Calculated properties

the gas-phase proton-transfer reaction SiHCl₃ + HBr → SiHBrCl₂ + HCl was studied in ωB97M-V//ωB97X-D3(BJ), where its Eckart tunneling factor at the highest transition state (100 °C) equals 1.1, its Eckart tunneling factor at the highest transition state (200 °C) equals 1.1, its Eckart tunneling factor at the highest transition state (300 °C) equals 1 and its Eckart tunneling factor at the highest transition state (400 °C) equals 1. Within ωB97M-V//ωB97X-D3(BJ), the gas-phase ligand exchange TiH(CH3)Cp2 + SiH4 → TiH2Cp2 + SiH3CH3 is found to have a Eckart tunneling factor at the highest transition state (100 °C) of 1, a Eckart tunneling factor at the highest transition state (200 °C) of 1, a Eckart tunneling factor at the highest transition state (300 °C) of 1 and a Eckart tunneling factor at the highest transition state (400 °C) of 1. the gas-phase ligand exchange GeH3CH3 + Al(CH3)3 → GeH2(CH3)2 + AlH(CH3)2 was studied in ωB97M-V//ωB97X-D3(BJ), where its Eckart tunneling factor at the highest transition state (100 °C) equals 1.1, its Eckart tunneling factor at the highest transition state (200 °C) equals 1, its Eckart tunneling factor at the highest transition state (300 °C) equals 1 and its Eckart tunneling factor at the highest transition state (400 °C) equals 1. Within ωB97M-V//ωB97X-D3(BJ), the gas-phase abstraction Rh(EtCp)(chd) + CH3 → Rh(cyclo[C(CHCH3)CHCHCHCH])(chd) + CH4 (chd: 1,3-cyclohexadiene) is found to have a Eckart tunneling factor at the highest transition state (100 °C) of 6.7, a Eckart tunneling factor at the highest transition state (200 °C) of 3.1, a Eckart tunneling factor at the highest transition state (300 °C) of 2.1 and a Eckart tunneling factor at the highest transition state (400 °C) of 1.7. the gas-phase abstraction Rh(C2H4)2(acac) + Cl → Rh(CH3C(O)CHC(CH2)O)(C2H4)2 + HCl (acac: acetylacetonate) was studied in ωB97M-V//ωB97X-D3(BJ), where its Eckart tunneling factor at the highest transition state (100 °C) equals 1, its Eckart tunneling factor at the highest transition state (200 °C) equals 1, its Eckart tunneling factor at the highest transition state (300 °C) equals 1 and its Eckart tunneling factor at the highest transition state (400 °C) equals 1. Within ωB97M-V//ωB97X-D3(BJ), the insertion YCl₃(g) + SiF₂(g) → Y(SiClF₂)Cl₂(g) is found to have a Eckart tunneling factor at the highest transition state (100 °C) of 1, a Eckart tunneling factor at the highest transition state (200 °C) of 1, a Eckart tunneling factor at the highest transition state (300 °C) of 1 and a Eckart tunneling factor at the highest transition state (400 °C) of 1. the gas-phase ligand exchange Mo(CH2CHCH2)Cp(CO)2 + AlI3 → MoCpI(CO)2 + Al(CH2CHCH2)I2 was studied in ωB97M-V//ωB97X-D3(BJ), where its Eckart tunneling factor at the highest transition state (100 °C) equals 1, its Eckart tunneling factor at the highest transition state (200 °C) equals 1, its Eckart tunneling factor at the highest transition state (300 °C) equals 1 and its Eckart tunneling factor at the highest transition state (400 °C) equals 1. Within ωB97M-V//ωB97X-D3(BJ), the gas-phase proton-transfer reaction BH(CH₃)₂ + H₂ → BH₂CH₃ + CH₄ is found to have a Eckart tunneling factor at the highest transition state (100 °C) of 2.5, a Eckart tunneling factor at the highest transition state (200 °C) of 1.7, a Eckart tunneling factor at the highest transition state (300 °C) of 1.4 and a Eckart tunneling factor at the highest transition state (400 °C) of 1.3. Within ωB97M-V//ωB97X-D3(BJ), the gas-phase proton-transfer reaction ReF₆ + HI → ReF₅I + HF is found to have a Eckart tunneling factor at the highest transition state (100 °C) of 1.9, a Eckart tunneling factor at the highest transition state (200 °C) of 1.5, a Eckart tunneling factor at the highest transition state (300 °C) of 1.3 and a Eckart tunneling factor at the highest transition state (400 °C) of 1.2. the gas-phase protolysis SiH2FI + HF → SiH2F2 + HI was studied in ωB97M-V//ωB97X-D3(BJ), where its Eckart tunneling factor at the highest transition state (100 °C) equals 1, its Eckart tunneling factor at the highest transition state (200 °C) equals 1, its Eckart tunneling factor at the highest transition state (300 °C) equals 1 and its Eckart tunneling factor at the highest transition state (400 °C) equals 1. Within ωB97M-V//ωB97X-D3(BJ), the gas-phase reaction Ru(C2H5)Cp(CO)2 + SiH(OSiH3)3 → RuH(C2H5)(CO)2 + Si(OSiH3)3(cyclo[CHCHCHCHCH]) (second reactant: a molecular model of a hydride; surface modeled: silica) is found to have a Eckart tunneling factor at the highest transition state (100 °C) of 1, a Eckart tunneling factor at the highest transition state (200 °C) of 1, a Eckart tunneling factor at the highest transition state (300 °C) of 1 and a Eckart tunneling factor at the highest transition state (400 °C) of 1. the gas-phase silylation Ir(acac)(CO)2 + Si2Cl6 → Ir(SiCl3)(CO)2 + SiCl3OC(CH3)(CHC(CH3)(O)) (acac: acetylacetonate) was studied in ωB97M-V//ωB97X-D3(BJ), where its Eckart tunneling factor at the highest transition state (100 °C) equals 1, its Eckart tunneling factor at the highest transition state (200 °C) equals 1, its Eckart tunneling factor at the highest transition state (300 °C) equals 1 and its Eckart tunneling factor at the highest transition state (400 °C) equals 1. Within ωB97M-V//ωB97X-D3(BJ), the gas-phase silylation MoH2(EtCp)2 + SiH4 → MoH(EtCp)2(SiH3) + H2 is found to have a Eckart tunneling factor at the highest transition state (100 °C) of 2.1, a Eckart tunneling factor at the highest transition state (200 °C) of 1.5, a Eckart tunneling factor at the highest transition state (300 °C) of 1.3 and a Eckart tunneling factor at the highest transition state (400 °C) of 1.2. the gas-phase protolysis Ti(CH3)Cl3 + CH3OH → Ti(CH3O)(CH3)Cl2 + HCl was studied in ωB97M-V//ωB97X-D3(BJ), where its Eckart tunneling factor at the highest transition state (100 °C) equals 1.3, its Eckart tunneling factor at the highest transition state (200 °C) equals 1.2, its Eckart tunneling factor at the highest transition state (300 °C) equals 1.1 and its Eckart tunneling factor at the highest transition state (400 °C) equals 1.1. gas-phase silyl group transfer between Sn(CH₃)₄ and Si₂H₆ producing Sn(SiH₃)(CH₃)₃ and SiH₃CH₃ was studied in ωB97M-V//ωB97X-D3(BJ), where its Eckart tunneling factor at the highest transition state (100 °C) equals 1, its Eckart tunneling factor at the highest transition state (200 °C) equals 1, its Eckart tunneling factor at the highest transition state (300 °C) equals 1 and its Eckart tunneling factor at the highest transition state (400 °C) equals 1. PtCl₂(CO)₂ + SiHCl₃ → PtH(SiCl₃)Cl₂(CO)₂ (gas phase, oxidative addition) was studied in ωB97M-V//ωB97X-D3(BJ), where its Eckart tunneling factor at the highest transition state (100 °C) equals 1, its Eckart tunneling factor at the highest transition state (200 °C) equals 1, its Eckart tunneling factor at the highest transition state (300 °C) equals 1 and its Eckart tunneling factor at the highest transition state (400 °C) equals 1. the gas-phase protolysis Cu(dmap)2 + CH3CH(CH3)OH → Cu(CH3CH(CH3)O)(dmap) + Hdmap (Hdmap: 1-dimethylamino-2-propanol, dmap: 1-dimethylamino-2-propoxide) was studied in ωB97M-V//ωB97X-D3(BJ), where its Eckart tunneling factor at the highest transition state (100 °C) equals 1, its Eckart tunneling factor at the highest transition state (200 °C) equals 1, its Eckart tunneling factor at the highest transition state (300 °C) equals 1 and its Eckart tunneling factor at the highest transition state (400 °C) equals 1. the gas-phase protolysis Cu(dmap)2 + CH3OH → Cu(CH3O)(dmap) + Hdmap (Hdmap: 1-dimethylamino-2-propanol, dmap: 1-dimethylamino-2-propoxide) was studied in ωB97M-V//ωB97X-D3(BJ), where its Eckart tunneling factor at the highest transition state (100 °C) equals 1, its Eckart tunneling factor at the highest transition state (200 °C) equals 1, its Eckart tunneling factor at the highest transition state (300 °C) equals 1 and its Eckart tunneling factor at the highest transition state (400 °C) equals 1. the gas-phase proton-transfer reaction Ta(OH)₃Cl₂ + H₂O → Ta(OH)₄Cl + HCl was studied in ωB97M-V//ωB97X-D3(BJ), where its Eckart tunneling factor at the highest transition state (100 °C) equals 1, its Eckart tunneling factor at the highest transition state (200 °C) equals 1, its Eckart tunneling factor at the highest transition state (300 °C) equals 1 and its Eckart tunneling factor at the highest transition state (400 °C) equals 1. Within ωB97M-V//ωB97X-D3(BJ), the gas-phase reaction of IrF₆ with CH₃C(O)OH to form Ir(CH₃C(O)O)F₅ by proton transfer and HF elimination is found to have a Eckart tunneling factor at the highest transition state (100 °C) of 1, a Eckart tunneling factor at the highest transition state (200 °C) of 1, a Eckart tunneling factor at the highest transition state (300 °C) of 1 and a Eckart tunneling factor at the highest transition state (400 °C) of 1. Within ωB97M-V//ωB97X-D3(BJ), the gas-phase reaction Rh(hfac)(CO)₂ + SiH₂Cl₂ → RhH(SiHCl₂)(hfac)(CO)₂ (hfac: hexafluoroacetylacetonate) is found to have a Eckart tunneling factor at the highest transition state (100 °C) of 1, a Eckart tunneling factor at the highest transition state (200 °C) of 1, a Eckart tunneling factor at the highest transition state (300 °C) of 1 and a Eckart tunneling factor at the highest transition state (400 °C) of 1. the gas-phase ligand exchange Ru(dmpd)2 + AlCl3 → Ru(dmpd)Cl + Al(dmpd)Cl2 (dmpd: 2,4-dimethylpentadienyl) was studied in ωB97M-V//ωB97X-D3(BJ), where its Eckart tunneling factor at the highest transition state (100 °C) equals 1, its Eckart tunneling factor at the highest transition state (200 °C) equals 1, its Eckart tunneling factor at the highest transition state (300 °C) equals 1 and its Eckart tunneling factor at the highest transition state (400 °C) equals 1. the gas-phase silylation VOCl3 + Si2Cl6 → VO(SiCl3)Cl2 + SiCl4 was studied in ωB97M-V//ωB97X-D3(BJ), where its Eckart tunneling factor at the highest transition state (100 °C) equals 1, its Eckart tunneling factor at the highest transition state (200 °C) equals 1, its Eckart tunneling factor at the highest transition state (300 °C) equals 1 and its Eckart tunneling factor at the highest transition state (400 °C) equals 1. the gas-phase proton-transfer reaction WH₂Cl₃ + H₂ → WH₃Cl₂ + HCl was studied in ωB97M-V//ωB97X-D3(BJ), where its Eckart tunneling factor at the highest transition state (100 °C) equals 1.1, its Eckart tunneling factor at the highest transition state (200 °C) equals 1.1, its Eckart tunneling factor at the highest transition state (300 °C) equals 1 and its Eckart tunneling factor at the highest transition state (400 °C) equals 1.